DFT results

Compound & Case & Method & Remark & Energy of the molecular precursor state relative to the gas-phase molecule plus the empty glass [eV] \\
\hline
non-crystalline SiC hydrogenated to 42 at.% H (cell formula Si40C44H60) & reaction Si-Si + HBr → Si-Br + H-Si of one molecule with one Si-Si bond, one typical site, d(Si–Si) = 2.39 Å, attacked Si coordination 1 H + 2 C + 1 Si, leaving Si coordination 2 C + 2 Si, angles to the bond at the leaving atom 95°, 115°, 130° & rev-vdW-DF2 on r2SCAN+rVV10 geometries & not checked against measurements; the glass is a bond-switching model & 0.54 \\